Compound	Symmetry	Method	Calculated energy band gap [eV]
V2HfSrO8	P-3m1	DD-r2SCANH	5.91